Computed values

Compound  Space group  Method  Remark  Hole conductivity effective mass (directional harmonic mean) [m_0]
Sr2TiSnO6  #225  PBEsol  doubtful  1.091
GeSb2Se2Te2  #160  r2SCAN  -  0.779